Relaxed structures from a DFT study of these cases:
- C on O's site with added H near the interface of amorphous Al2O3 on amorphous InGa3Zn2O8
- C on O's site near the interface of amorphous Al2O3 on amorphous InGa3Zn2O8

They can include metastable forms and reference structures, such as a clean host or a free molecule. Learned potentials proposed many of the starting structures, and made any amorphous part.

A periodic cell (Al52CGa30In10O157Zn20, charge +1, net moment 1 μB), relaxed in r2SCAN:
270
Lattice="11 0 0 0 11 0 0 0 25.3497" pbc="T T T"
O 7.837 9.377 0.225
Ga 8.325 3.939 0.266
O 0.269 9.92 0.296
In 2.507 3.924 0.42
Zn 7.462 0.303 0.649
Zn 3.588 0.704 0.698
O 5.593 7.204 0.722
Ga 9.562 9.121 0.933
Ga 5.528 5.255 0.956
Ga 3.431 7.363 1.003
O 8.919 5.518 1.123
O 5.783 3.219 1.204
O 3.669 5.487 1.16
In 10.964 6.222 1.245
O 1.505 7.749 1.202
O 9.009 2.876 1.611
O 2.977 2.326 1.687
Zn 10.953 2.901 1.711
O 0.358 1.015 1.764
O 3.275 10.151 1.772
Zn 1.432 9.713 1.921
O 8.964 10.574 2.137
O 6.241 0.379 2.186
O 0.76 4.521 2.344
O 9.857 7.827 2.34
Ga 6.034 2.127 2.626
O 6.001 5.545 2.798
Zn 8.283 6.46 2.752
O 3.927 7.86 2.776
Ga 10.275 0.401 3.145
O 7.232 8.046 3.121
Zn 8.698 3.738 3.269
Ga 5.604 7.318 3.34
Ga 2.804 2.054 3.468
Ga 3.845 9.935 3.492
In 7.262 10.062 3.48
O 0.375 9.877 3.632
O 7.3 2.503 3.909
O 4.64 2.58 3.877
Zn 4.761 4.606 3.885
O 0.954 6.781 3.905
Ga 10.702 8.12 3.974
Ga 1.263 4.881 4.088
O 2.845 0.404 4.175
O 10.027 1.883 4.268
O 8.725 5.306 4.289
Zn 2.807 7.191 4.316
O 5.402 9.867 4.474
O 1.742 3.012 4.584
O 3.115 5.26 4.676
O 8.637 10.727 4.938
O 2.936 8.965 5.051
Ga 8.327 1.586 5.185
O 5.128 7.306 5.173
Zn 1.588 10.396 5.18
Ga 5.453 2.515 5.587
O 5.907 4.31 5.617
O 10.066 8.078 5.673
Zn 10.759 2.948 5.816
O 0.543 4.777 5.849
Ga 4.561 8.919 6.028
O 6.654 1.23 6.086
In 7.835 5.053 6.2
Zn 4.824 5.904 6.377
O 8.787 2.943 6.458
In 2.463 3.92 6.533
Zn 10.804 6.415 6.629
In 9.126 9.62 6.697
O 4.039 2.452 6.788
O 0.735 10.342 6.849
O 4.498 10.519 7.097
O 7.092 9.246 7.283
Ga 6.299 10.888 7.297
O 1.001 2.521 7.41
O 9.206 5.844 7.473
O 6.332 6.091 7.621
O 1.317 7.135 7.641
O 3.676 5.149 7.731
O 4.188 8.146 7.841
Zn 1.574 0.688 7.925
O 8.924 0.345 7.981
Ga 0.932 8.845 7.967
In 8.086 2.27 8.421
Ga 4.443 1.919 8.504
O 10.129 9.027 8.57
O 6.157 1.185 8.676
Zn 2.94 6.736 8.745
In 6.171 7.878 8.794
Ga 3.861 9.863 8.821
Ga 5.468 4.878 8.884
O 7.15 4.039 9.013
O 3.163 0.768 9.121
Ga 0.39 2.85 9.143
Zn 8.788 5.196 9.212
O 2.055 9.504 9.261
O 9.674 3.31 9.509
O 0.303 0.958 9.635
O 4.543 3.354 9.644
Ga 9.693 10.91 9.663
O 1.642 4.062 9.779
O 4.882 6.351 9.92
Ga 9.511 7.95 9.948
O 5.442 9.68 9.851
O 7.804 7.313 9.951
O 10.097 6.278 10.387
Zn 6.449 0.291 10.459
O 8.326 1.01 10.471
O 2.237 6.944 10.73
Zn 1.744 10.947 10.722
Ga 3.159 3.394 10.838
O 9.767 9.494 11.024
In 0.789 5.448 11.172
In 9.197 2.578 11.592
Zn 7.89 6.275 11.673
Ga 4.447 6.407 11.723
O 3.068 9.91 11.732
O 5.48 0.98 11.992
O 0.07 3.433 12.022
O 3.635 4.751 12.048
Ga 2.252 8.304 12.003
O 8.295 4.438 12.114
Ga 1.619 2.206 12.225
O 6.125 6.817 12.38
Zn 4.714 10.254 12.534
C 0.672 0.429 12.594
O 10.368 0.799 12.745
Ga 9.868 9.058 12.845
O 3.62 7.524 13.024
O 8.513 7.793 12.971
O 0.621 8.24 13.002
Ga 6.273 1.853 13.349
O 0.602 5.571 13.266
O 8.151 1.983 13.525
O 6.097 3.644 13.648
Ga 6.769 8.065 13.573
O 1.216 10.853 13.634
Zn 4.215 4.135 13.738
O 6.281 9.892 13.709
Al 7.885 4.111 13.795
Al 0.177 3.987 13.888
O 1.399 2.689 13.966
Al 0.671 6.975 14.277
O 9.633 9.936 14.453
Ga 9.45 0.849 14.595
O 9.533 3.957 14.581
O 7.515 5.602 14.772
Al 3.748 7.463 14.862
O 5.531 1.328 15.039
O 4.23 5.66 15.028
O 5.787 7.561 15.114
O 3.327 9.309 15.052
O 2.097 6.739 15.219
Al 1.907 10.405 15.157
Al 6.412 10.791 15.276
O 10.328 7.217 15.36
O 3.34 3.376 15.454
Al 5.899 5.735 15.641
Al 1.53 2.44 15.743
O 10.557 1.843 15.825
O 0.855 4.226 15.755
Al 2.562 5.065 15.812
Al 8.767 6.446 15.773
O 8.01 0.299 15.866
O 2.343 0.888 15.97
Al 9.944 8.933 15.97
Al 4.821 2.636 16.138
O 8.264 8.174 16.102
O 0.644 9.591 16.096
Al 9.816 3.481 16.367
O 5.862 4.061 16.46
O 5.725 9.755 16.489
Al 4.048 9.349 16.712
Al 6.598 8.175 16.759
O 8.139 2.784 16.935
O 9.013 5.102 16.925
O 4.026 7.621 16.936
O 6.721 6.324 17.184
Al 7.361 4.327 17.384
Al 8.003 1.122 17.459
O 4.387 1.885 17.633
O 2.623 5.249 17.56
O 2.906 10.164 17.645
O 1.621 2.527 17.706
Al 1.164 9.578 17.82
Al 2.747 0.992 17.901
Al 2.904 6.923 18.12
O 10.402 3.425 18.161
O 1.454 7.908 18.245
O 10.244 9.073 18.155
O 6.588 0.551 18.324
Al 1.276 4.289 18.346
O 9.431 0.767 18.442
Al 10.992 1.763 18.519
O 6.899 8.493 18.476
O 0.959 0.193 18.576
O 0.196 5.687 18.573
Al 9.539 5.015 18.936
Al 7.309 6.786 18.944
Al 10.809 7.393 18.969
O 7.589 4.705 19.091
O 9.056 6.812 19.051
Al 5.203 1.518 19.218
Al 6.422 10.006 19.416
Al 9.516 10.227 19.365
O 4.751 9.301 19.61
O 3.435 0.922 19.653
O 3.534 6.745 19.737
O 1.972 4.21 20.056
O 6.018 6.373 20.08
O 0.545 1.896 20.227
O 6.045 2.83 20.169
O 8.02 10.085 20.233
Al 1.062 0.146 20.478
Al 6.204 4.627 20.537
O 5.716 0.391 20.6
Al 4.966 7.789 20.608
O 2.161 9.725 20.585
O 9.867 4.699 20.667
O 0.222 7.472 20.696
Al 3.858 10.454 20.664
Al 3.015 5.471 20.815
O 10.508 10.334 20.784
Al 1.387 3.007 21.245
O 4.439 4.574 21.387
Al 1.781 8.146 21.538
O 6.334 8.554 21.534
Al 6.658 1.674 21.56
Al 0.111 5.806 21.557
O 1.867 6.233 21.915
O 3.654 8.165 21.863
Al 7.649 9.588 21.908
O 8.337 2.36 21.955
O 7.253 4.878 22.031
Al 8.922 4.208 22.1
O 1.073 0.419 22.271
O 2.76 2.436 22.258
O 0.493 3.97 22.391
O 3.961 10.906 22.488
Al 10.677 10.208 22.606
Al 4.205 3.374 22.668
O 9.154 9.078 22.74
O 7.066 0.115 22.767
O 9.84 5.974 22.821
O 5.693 2.448 22.86
O 0.875 8.842 23.039
Al 2.548 0.814 23.05
Al 6.63 5.78 23.431
O 5.049 6.38 23.434
Al 4.263 7.904 23.472
Al 5.424 10.804 23.526
Al 8.742 1.727 23.576
Al 9.311 7.475 23.552
O 10.054 0.56 23.915
O 9.32 3.6 23.926
O 7.633 7.126 24.023
Al 0.094 3.985 24.07
O 5.444 9.132 24.118
O 4.093 3.492 24.431
O 2.943 8.037 24.637
O 2.155 0.558 24.712
Al 5.746 2.597 24.77
O 6.697 4.605 24.821
Al 1.116 8.419 24.79
O 5.173 0.856 24.927
O 7.563 1.948 24.89
O 0.942 5.201 24.996
O 10.324 7.727 24.994
O 0.594 2.634 25.098
Al 6.633 8.202 25.057
Al 0.456 0.777 25.257

A periodic cell (Al52CGa30In10O157Zn20), relaxed in r2SCAN:
270
Lattice="11 0 0 0 11 0 0 0 25.3497" pbc="T T T"
Ga 8.355 3.908 0.21
O 7.867 9.378 0.219
O 0.279 9.906 0.272
In 2.499 3.907 0.42
Zn 7.582 0.332 0.694
Zn 3.579 0.706 0.671
O 5.617 7.202 0.74
Ga 5.535 5.234 0.932
Ga 9.586 9.09 0.924
Ga 3.418 7.344 0.985
O 3.679 5.475 1.135
O 8.944 5.47 1.134
O 5.769 3.193 1.181
In 10.977 6.191 1.238
O 1.504 7.732 1.185
O 8.969 2.829 1.594
O 2.969 2.309 1.678
Zn 10.921 2.866 1.702
O 3.282 10.131 1.716
O 0.358 0.983 1.756
Zn 1.435 9.727 1.896
O 9.008 10.56 2.122
O 6.3 0.363 2.159
O 0.77 4.475 2.327
O 9.889 7.807 2.336
Ga 6.057 2.104 2.59
Zn 8.318 6.426 2.745
O 3.932 7.839 2.741
O 6.032 5.51 2.758
O 7.279 8.021 3.06
Ga 10.306 0.372 3.175
Zn 8.691 3.715 3.245
Ga 5.638 7.303 3.232
Ga 3.856 9.893 3.429
Ga 2.836 2.029 3.464
In 7.324 10.032 3.453
O 0.415 9.848 3.629
O 4.671 2.554 3.839
O 7.298 2.469 3.917
Zn 4.807 4.588 3.876
O 0.996 6.746 3.861
Ga 10.749 8.084 3.962
O 2.869 0.362 4.138
Ga 1.29 4.847 4.066
O 10.055 1.892 4.257
O 8.762 5.272 4.277
Zn 2.846 7.153 4.296
O 5.447 9.791 4.333
O 1.765 2.979 4.576
O 3.145 5.227 4.643
O 8.737 10.703 4.891
O 3.002 8.927 5.02
O 5.206 7.235 5.087
Ga 8.371 1.558 5.18
Zn 1.65 10.342 5.184
Ga 5.564 2.477 5.516
O 5.968 4.29 5.581
O 10.118 8.03 5.66
Zn 10.765 2.962 5.836
O 0.581 4.77 5.83
Ga 4.699 8.867 5.905
O 6.727 1.167 6.073
In 7.873 5.048 6.191
Zn 4.859 5.877 6.344
O 8.811 2.924 6.455
In 2.493 3.884 6.506
O 4.112 2.474 6.679
Zn 10.848 6.391 6.652
In 9.228 9.607 6.685
O 0.696 10.29 6.81
O 4.674 10.452 6.917
O 7.198 9.167 7.187
O 0.999 2.533 7.43
Ga 6.44 10.833 7.36
O 9.244 5.811 7.474
O 6.364 6.057 7.591
O 3.699 5.126 7.692
O 1.359 7.122 7.661
O 4.271 8.081 7.726
Zn 1.486 0.671 7.902
O 8.859 0.297 8.007
Ga 0.951 8.828 7.996
Ga 4.501 1.956 8.386
In 8.096 2.285 8.425
O 6.19 1.223 8.641
O 10.165 9.011 8.597
Ga 3.96 9.809 8.572
Zn 3.011 6.733 8.708
In 6.254 7.848 8.73
O 3.266 0.689 8.771
Ga 5.49 4.867 8.885
O 7.171 4.058 9.047
Ga 0.375 2.811 9.199
Zn 8.842 5.211 9.244
O 2.177 9.498 9.173
O 9.659 3.308 9.491
O 0.28 0.935 9.611
O 4.546 3.333 9.6
O 5.581 9.744 9.572
Ga 9.67 10.939 9.713
O 1.663 3.988 9.817
O 4.876 6.34 9.886
O 7.849 7.275 9.95
Ga 9.549 7.956 9.998
O 10.218 6.306 10.337
Zn 2.405 0.03 10.53
Zn 6.372 0.334 10.469
O 8.269 1.034 10.484
Ga 3.164 3.349 10.814
O 2.34 6.944 10.79
O 9.767 9.526 11.053
In 0.855 5.441 11.208
C 2.275 1.725 11.416
O 3.344 9.676 11.537
In 9.104 2.624 11.624
Zn 7.715 6.301 11.689
Ga 4.264 6.457 11.67
O 10.899 3.631 11.94
O 5.351 0.999 12.006
O 3.534 4.715 12.007
O 8.143 4.488 12.129
Ga 2.216 8.359 12.075
O 5.965 6.959 12.319
Zn 4.6 10.302 12.753
O 10.174 1.134 12.851
Ga 1.015 1.368 12.856
Ga 9.829 9.108 12.879
O 8.43 7.858 12.961
O 0.567 8.232 12.99
O 3.468 7.455 13.129
Ga 6.102 1.953 13.352
O 0.744 5.566 13.351
O 1.672 10.791 13.477
O 7.942 2.162 13.607
Ga 6.687 8.121 13.563
O 5.916 3.741 13.668
Al 0.042 4 13.672
Al 7.79 4.098 13.819
Zn 4.035 4.215 13.757
O 6.244 9.956 13.755
O 1.19 2.741 14.077
Al 0.691 7.001 14.31
O 9.651 10.013 14.465
Ga 9.394 0.959 14.585
O 9.521 4.033 14.583
O 7.462 5.611 14.782
Al 3.708 7.482 14.939
O 5.431 1.364 15.05
O 4.166 5.691 15.093
O 5.757 7.583 15.12
O 3.391 9.331 15.099
Al 1.956 10.436 15.126
O 10.298 7.252 15.32
Al 6.38 10.866 15.303
O 2.046 6.799 15.366
O 3.243 3.418 15.474
Al 5.853 5.752 15.65
Al 8.748 6.47 15.735
Al 1.417 2.476 15.835
O 7.98 0.378 15.853
O 10.489 1.876 15.924
Al 2.503 5.103 15.901
O 2.273 0.926 16.009
Al 9.945 8.967 15.96
Al 4.748 2.693 16.139
O 0.821 4.25 16.114
O 8.252 8.2 16.087
O 0.67 9.602 16.059
Al 9.845 3.569 16.389
O 5.821 4.09 16.483
O 5.74 9.796 16.515
Al 6.593 8.2 16.75
Al 4.07 9.384 16.759
O 8.122 2.851 16.945
O 8.995 5.164 16.931
O 4.049 7.661 16.995
O 6.693 6.353 17.191
Al 7.34 4.382 17.38
Al 8.004 1.189 17.452
O 4.348 1.919 17.634
O 2.67 5.284 17.639
O 2.906 10.196 17.666
O 1.585 2.507 17.793
Al 1.161 9.604 17.787
Al 2.718 1.015 17.913
O 10.223 9.091 18.108
O 10.346 3.449 18.225
Al 2.904 6.964 18.152
O 6.578 0.601 18.314
Al 1.215 4.323 18.251
O 1.448 7.945 18.254
O 9.398 0.788 18.465
Al 10.96 1.787 18.548
O 6.897 8.529 18.468
O 0.921 0.185 18.596
O 0.163 5.725 18.567
Al 7.302 6.823 18.94
Al 9.52 5.042 18.967
Al 10.8 7.419 18.963
O 7.565 4.76 19.094
O 9.042 6.851 19.096
Al 5.183 1.548 19.197
Al 9.513 10.233 19.346
Al 6.433 10.058 19.391
O 4.776 9.347 19.636
O 3.451 0.931 19.663
O 3.522 6.803 19.775
O 1.921 4.241 20.033
O 6.012 2.899 20.117
O 6.014 6.431 20.093
O 8.018 10.073 20.227
O 0.513 1.882 20.262
Al 1.038 0.139 20.483
Al 6.194 4.689 20.524
O 5.769 0.453 20.611
Al 4.96 7.825 20.631
O 2.16 9.733 20.588
O 9.846 4.697 20.688
O 0.24 7.484 20.682
Al 3.836 10.464 20.672
Al 2.988 5.476 20.788
O 10.492 10.313 20.78
Al 1.365 3.034 21.221
O 4.421 4.596 21.373
Al 6.627 1.804 21.471
Al 0.112 5.814 21.546
Al 1.791 8.139 21.53
O 6.308 8.58 21.602
O 1.873 6.243 21.917
O 3.656 8.204 21.882
Al 7.67 9.563 21.894
O 8.307 2.342 21.955
O 7.241 4.877 22.025
Al 8.919 4.197 22.139
O 2.745 2.441 22.232
O 1.072 0.386 22.279
O 0.498 3.985 22.393
O 3.979 10.926 22.48
Al 10.687 10.17 22.598
Al 4.182 3.391 22.651
O 9.159 9.054 22.725
O 7.166 0.104 22.839
O 5.679 2.459 22.83
O 9.854 6.028 22.787
Al 2.545 0.824 23.037
O 0.879 8.818 23.035
Al 6.635 5.778 23.435
O 5.058 6.391 23.444
Al 8.51 1.366 23.451
Al 4.279 7.918 23.477
Al 5.439 10.809 23.524
Al 9.312 7.472 23.556
O 10.005 0.479 23.878
O 9.306 3.749 23.924
O 7.638 7.119 24.038
Al 0.072 3.977 24.065
O 5.451 9.148 24.144
O 4.081 3.493 24.412
O 2.95 8.033 24.63
O 2.139 0.575 24.696
Al 5.741 2.6 24.752
O 6.687 4.587 24.812
Al 1.121 8.399 24.78
O 5.149 0.875 24.893
O 7.565 1.923 24.853
O 0.958 5.177 24.99
O 10.328 7.711 24.996
O 0.538 2.61 25.088
Al 6.648 8.208 25.07
Al 0.431 0.764 25.232

A periodic cell (Al52CGa30In10O157Zn20, charge +3, net moment 1 μB), relaxed in r2SCAN:
270
Lattice="11 0 0 0 11 0 0 0 25.3497" pbc="T T T"
Ga 8.285 3.906 0.218
O 7.8 9.363 0.203
O 0.242 9.891 0.274
In 2.466 3.893 0.427
O 5.529 7.152 0.593
Zn 7.398 0.28 0.669
Zn 3.549 0.686 0.712
Ga 5.493 5.206 0.949
Ga 9.533 9.109 0.898
Ga 3.446 7.331 0.963
O 3.641 5.454 1.142
O 8.903 5.482 1.063
O 5.756 3.187 1.184
In 10.956 6.2 1.23
O 1.513 7.723 1.167
O 8.991 2.833 1.542
O 0.347 0.986 1.733
O 2.939 2.292 1.694
Zn 10.925 2.862 1.665
O 3.275 10.131 1.795
Zn 1.437 9.669 1.872
O 8.942 10.544 2.133
O 6.227 0.345 2.257
O 0.745 4.467 2.296
O 9.825 7.808 2.289
Ga 6.021 2.117 2.619
Zn 8.249 6.446 2.655
O 6.001 5.508 2.766
O 3.962 7.814 2.754
Ga 10.272 0.381 3.108
O 7.203 8.019 3.06
Zn 8.723 3.747 3.171
Ga 5.61 7.254 3.384
Ga 2.794 2.003 3.473
Ga 3.881 9.9 3.493
In 7.295 10.012 3.514
O 0.371 9.845 3.567
O 7.312 2.561 3.85
O 0.892 6.732 3.812
O 4.617 2.585 3.853
Zn 4.755 4.62 3.909
Ga 10.662 8.091 3.92
Ga 1.198 4.831 4.043
O 10.03 1.874 4.217
O 8.758 5.314 4.193
Zn 2.749 7.117 4.199
O 2.925 0.373 4.252
O 5.426 9.73 4.516
O 1.706 2.941 4.595
O 3.052 5.213 4.6
O 2.955 8.856 4.997
O 8.678 10.716 4.975
Ga 8.314 1.577 5.073
Zn 1.559 10.254 5.068
O 5.21 7.101 5.218
Ga 5.407 2.484 5.551
O 5.909 4.255 5.644
O 10.162 8.161 5.652
Zn 10.813 2.858 5.815
O 0.489 4.764 5.803
O 6.589 1.135 5.874
Ga 4.567 8.728 5.949
In 7.926 4.989 6.078
O 8.773 2.884 6.406
In 2.42 3.973 6.461
Zn 4.906 5.765 6.581
Zn 10.909 6.508 6.588
O 3.994 2.318 6.785
In 9.268 9.683 6.777
O 1.112 10.496 6.873
O 4.42 10.425 7.109
Ga 6.236 10.845 7.105
Zn 2.382 0.897 7.246
O 7.212 9.309 7.28
O 1.097 2.478 7.411
O 9.274 5.857 7.351
O 1.499 7.258 7.492
O 3.541 5.079 7.749
O 6.529 5.831 7.73
O 4.439 7.92 7.733
Ga 1.148 8.973 7.925
O 9.38 0.347 8.194
In 8.319 2.172 8.35
O 6.287 1.145 8.519
Ga 4.622 2.007 8.539
O 10.366 8.879 8.45
Zn 2.952 6.673 8.664
In 6.479 7.772 8.698
Ga 4.111 9.498 8.727
O 3.032 1.316 9.122
Zn 9.309 5.102 9.06
Ga 0.714 2.587 9.223
O 2.371 9.513 9.249
Ga 6.023 4.878 9.257
O 9.986 3.187 9.353
O 7.603 3.925 9.492
O 4.898 3.433 9.669
O 5.629 9.478 9.757
O 8.061 7.353 9.944
Ga 9.79 7.935 9.908
Ga 9.848 0.023 9.984
O 5.136 6.33 9.983
Zn 6.675 0.022 10.236
O 1.778 3.786 10.199
O 10.443 6.243 10.215
Zn 2.372 0.11 10.45
O 8.313 1.047 10.536
O 0.507 1.053 10.461
O 2.409 7.069 10.708
Ga 3.487 3.596 10.803
O 10.004 9.47 10.995
O 5.08 0.815 11.125
In 1.043 5.487 11.214
In 8.684 3.045 11.271
Ga 4.465 6.612 11.71
Zn 7.876 6.601 11.74
O 3.583 4.955 12.037
Ga 2.143 8.422 12.009
O 2.742 10.165 12.038
C 4.935 1.564 12.106
O 10.562 3.337 12.122
O 3.866 2.305 12.193
O 8.107 4.766 12.226
Ga 0.328 1.653 12.341
O 6.101 7.099 12.406
O 10.164 0.403 12.928
Ga 9.918 9.409 12.942
O 3.618 7.724 13.011
O 8.484 8.137 12.983
O 0.58 8.321 13.05
O 0.583 5.546 13.218
Zn 4.241 9.821 13.21
Ga 6.216 1.936 13.591
O 8.051 2.135 13.574
Zn 4.14 4.158 13.702
Ga 6.766 8.254 13.666
O 1.175 2.475 13.756
O 6.023 3.756 13.797
Al 0.033 3.967 13.837
O 6.097 10.043 13.824
Al 7.804 4.197 13.861
Al 0.629 6.983 14.243
Ga 9.306 0.808 14.659
O 9.442 4.095 14.666
O 9.595 9.919 14.735
O 7.448 5.671 14.848
O 3.365 9.332 14.895
O 4.172 5.719 15.045
Al 3.726 7.542 15.007
O 5.39 1.379 15.196
O 2.054 6.775 15.198
O 5.766 7.62 15.182
O 3.234 3.38 15.367
O 10.326 7.154 15.381
Al 6.194 10.821 15.459
Al 1.402 2.417 15.588
O 0.845 4.191 15.566
Al 2.486 5.068 15.74
Al 5.834 5.76 15.67
Al 2.198 10.239 15.736
O 10.436 1.879 15.811
Al 8.783 6.385 15.79
O 7.825 0.345 15.9
O 2.257 0.932 15.926
Al 9.965 8.846 16.082
Al 4.675 2.711 16.196
O 8.294 8.085 16.23
O 0.692 9.479 16.19
Al 9.652 3.458 16.394
O 5.732 4.102 16.534
O 5.631 9.695 16.657
Al 6.631 8.154 16.797
O 8.008 2.791 16.992
O 8.912 5.094 17.01
O 3.888 7.641 17.036
O 6.598 6.32 17.271
Al 7.237 4.346 17.437
Al 7.885 1.121 17.507
O 2.503 5.189 17.505
O 2.828 10.16 17.48
O 4.27 1.929 17.691
O 1.515 2.527 17.684
Al 4.271 9.228 17.662
Al 2.643 1.063 17.913
Al 1.056 9.516 17.95
Al 2.772 6.811 18.131
O 10.322 3.417 18.154
O 10.198 9.043 18.207
Al 1.184 4.252 18.349
O 6.495 0.514 18.395
O 9.374 0.755 18.409
O 1.401 7.871 18.373
Al 10.92 1.757 18.492
O 6.833 8.469 18.55
O 0.919 0.187 18.558
O 0.125 5.668 18.583
Al 9.464 4.985 18.959
Al 7.243 6.746 18.995
Al 10.721 7.347 19.045
O 7.501 4.681 19.147
O 8.984 6.784 19.129
Al 5.122 1.471 19.241
O 4.589 9.277 19.42
Al 9.481 10.254 19.376
O 3.338 0.846 19.646
Al 6.407 9.929 19.6
O 3.508 6.678 19.719
O 1.92 4.19 20.042
O 0.486 1.889 20.206
O 5.995 2.753 20.193
O 5.98 6.344 20.163
O 8.024 10.204 20.286
Al 1.03 0.157 20.474
O 2.087 9.695 20.532
O 5.57 0.306 20.631
Al 6.154 4.565 20.559
Al 4.888 7.709 20.578
O 9.833 4.644 20.678
Al 3.782 10.411 20.729
Al 2.981 5.416 20.821
O 0.142 7.43 20.755
O 10.496 10.311 20.772
Al 1.341 2.985 21.234
O 6.254 8.755 21.227
O 4.392 4.496 21.368
Al 1.709 8.13 21.526
Al 6.611 1.616 21.566
Al 0.087 5.752 21.59
O 3.638 8.268 21.788
O 8.288 2.306 21.944
O 1.867 6.245 21.903
Al 7.629 9.602 21.92
O 7.208 4.813 22.037
Al 8.867 4.147 22.09
O 2.712 2.405 22.239
O 1.036 0.411 22.261
O 0.507 3.984 22.387
O 3.887 10.888 22.526
Al 10.643 10.192 22.598
Al 4.16 3.318 22.666
O 9.114 9.042 22.719
O 7.015 0.092 22.763
O 9.81 5.92 22.841
O 5.63 2.364 22.866
O 0.848 8.837 23.023
Al 2.489 0.812 23.07
O 5.036 6.425 23.195
Al 6.581 5.757 23.402
Al 4.22 7.915 23.417
Al 9.287 7.435 23.538
Al 5.374 10.813 23.532
Al 8.709 1.693 23.57
O 10.017 0.519 23.897
O 9.294 3.55 23.891
O 7.586 7.121 23.954
O 5.455 9.108 24.011
Al 0.061 3.974 24.058
O 4.053 3.455 24.423
O 2.926 8.02 24.593
O 2.123 0.524 24.724
Al 5.705 2.557 24.769
O 6.643 4.593 24.792
Al 1.093 8.393 24.768
O 7.519 1.919 24.873
O 5.156 0.809 24.968
O 0.92 5.181 24.981
O 10.302 7.704 24.969
Al 6.607 8.19 25.015
O 0.571 2.604 25.055
Al 0.421 0.747 25.242
